DFT results

[DFT-r2SCAN] BaRuO4 (P21/c): formation energy = -1.81 eV atom⁻¹
[DFT-r2SCAN] SrCaSiO4 (P21/m), (001) surface, ending in Sr over O: tensile surface stress τ averaged over in-plane directions = 0.3 N/m